Simulation summary

Mg4PdAu2 [R-3m] by r2SCAN => distance between the nearest magnesium and gold atoms 2.74 angstrom, distance between the nearest magnesium and palladium atoms 2.79 angstrom